First-principles data

formula, space group, theory, remark, result
Sc4ZrIn3, I4/mmm, r²SCAN, -, elastic constant (C11) 113 GPa; elastic constant (C12) 40.9 GPa; elastic constant (C13) 68.7 GPa; elastic constant (C33) 89.5 GPa; elastic constant (C44) 56.8 GPa; elastic constant (C66) 51.8 GPa
orthorhombic AlCoMg14O16, Pmmm, r2SCAN+U, -, elastic constant (C44) 142 GPa; elastic constant (C55) 143 GPa; elastic constant (C66) 146 GPa
orthorhombic Mg6CaSr5, Immm, r²SCAN, -, elastic constant (C11) 46.8 GPa; elastic constant (C12) 16.6 GPa; elastic constant (C13) 1.2 GPa; elastic constant (C22) 29.4 GPa; elastic constant (C23) 17.8 GPa; elastic constant (C33) 45.3 GPa
LiAl(PO4)(OH), P-1, r²SCAN, -, elastic constant (C24) 8.9 GPa; elastic constant (C25) 0.0 GPa; elastic constant (C26) -4.0 GPa; elastic constant (C34) 0.7 GPa; elastic constant (C35) -2.6 GPa; elastic constant (C36) 7.3 GPa
monoclinic Zr2HfC3, C2/m, r²SCAN, -, elastic constant (C46) 8.3 GPa
monoclinic Ru2Mg3Y2, C2/m, r²SCAN, -, elastic constant (C44) 26.9 GPa; elastic constant (C55) 28.0 GPa; elastic constant (C66) 33.0 GPa; elastic constant (C15) -1.9 GPa; elastic constant (C25) -0.7 GPa; elastic constant (C35) -10.3 GPa
güggenite (MgCu2O3), -, r²SCAN, -, elastic constant (C11) 358 GPa; elastic constant (C12) 86.2 GPa; elastic constant (C13) 77.0 GPa; elastic constant (C22) 173 GPa; elastic constant (C23) 49.9 GPa; elastic constant (C33) 143 GPa
orthorhombic NbAsO4, Pna21, r²SCAN, -, elastic constant (C44) 41.2 GPa; elastic constant (C55) 42.7 GPa; elastic constant (C66) 23.9 GPa
C2H5O3Re, P21/c, r2SCAN+rVV10, -, elastic constant (C44) 7.0 GPa; elastic constant (C55) 4.3 GPa; elastic constant (C66) 7.9 GPa; elastic constant (C15) -0.8 GPa; elastic constant (C25) 3.2 GPa; elastic constant (C35) -3.1 GPa
tetragonal Ir2ZrSi2, P4/nmm, r²SCAN, -, elastic constant (C11) 299 GPa; elastic constant (C12) 161 GPa; elastic constant (C13) 198 GPa; elastic constant (C33) 302 GPa; elastic constant (C44) 63.5 GPa; elastic constant (C66) 93.9 GPa
α-thorium dicarbide, C2/c, r²SCAN, -, elastic constant (C44) 77.1 GPa; elastic constant (C55) 65.2 GPa; elastic constant (C66) 68.0 GPa; elastic constant (C15) -47.4 GPa; elastic constant (C25) 25.3 GPa; elastic constant (C35) -13.5 GPa
monoclinic Pd2LaSr, P21/m, r²SCAN, -, elastic constant (C44) 23.9 GPa; elastic constant (C55) 19.5 GPa; elastic constant (C66) 28.5 GPa; elastic constant (C15) -0.5 GPa; elastic constant (C25) -0.1 GPa; elastic constant (C35) -2.3 GPa
cubic AuNi4Tm, F-43m, r²SCAN, -, elastic constant (C11) 260 GPa; elastic constant (C12) 122 GPa; elastic constant (C44) 83.2 GPa
tetragonal Pt2Zr2Ge, P4/mbm, r²SCAN, -, elastic constant (C11) 187 GPa; elastic constant (C12) 157 GPa; elastic constant (C13) 138 GPa; elastic constant (C33) 224 GPa; elastic constant (C44) 59.5 GPa; elastic constant (C66) 64.0 GPa
orthorhombic Al12FeV, Amm2, r²SCAN, -, elastic constant (C11) 172 GPa; elastic constant (C12) 48.9 GPa; elastic constant (C13) 81.7 GPa; elastic constant (C22) 227 GPa; elastic constant (C23) 51.2 GPa; elastic constant (C33) 187 GPa
BaLaCuRuO6, P1, r²SCAN, -, elastic constant (C11) 258 GPa; elastic constant (C12) 101 GPa; elastic constant (C13) 110 GPa; elastic constant (C22) 248 GPa; elastic constant (C23) 108 GPa; elastic constant (C33) 189 GPa
orthorhombic AlGa2Cu2Ba, Cmcm, r²SCAN, -, elastic constant (C44) 63.9 GPa; elastic constant (C55) 49.5 GPa; elastic constant (C66) 47.5 GPa
monoclinic Y2LaCaSe4, P2/m, r2SCAN+rVV10, -, elastic constant (C44) 64.1 GPa; elastic constant (C55) 64.1 GPa; elastic constant (C66) 44.6 GPa; elastic constant (C15) -26.8 GPa; elastic constant (C25) 27.6 GPa; elastic constant (C35) -0.3 GPa
HfTiCSb, P63mc, r²SCAN, -, elastic constant (C11) 194 GPa; elastic constant (C12) 147 GPa; elastic constant (C13) 101 GPa; elastic constant (C33) 255 GPa; elastic constant (C44) 107 GPa
tetragonal AlMgAg2Se4, I-4, r2SCAN+rVV10, -, elastic constant (C16) 0.8 GPa
hexagonal Zn15Pd, P-6m2, r²SCAN, -, elastic constant (C11) 156 GPa; elastic constant (C12) 71.2 GPa; elastic constant (C13) 82.2 GPa; elastic constant (C33) 163 GPa; elastic constant (C44) 63.7 GPa
monoclinic NiZnLa2O6, C2/m, r2SCAN+U, elastically unstable, elastic constant (C46) -38.0 GPa
tetragonal Ir2Ba3O7, I4/mmm, r²SCAN, -, elastic constant (C11) 245 GPa; elastic constant (C12) 131 GPa; elastic constant (C13) 74.8 GPa; elastic constant (C33) 224 GPa; elastic constant (C44) 50.5 GPa; elastic constant (C66) 69.2 GPa
monoclinic Al3Mg9Ba, C2/m, r²SCAN, -, elastic constant (C46) 0.7 GPa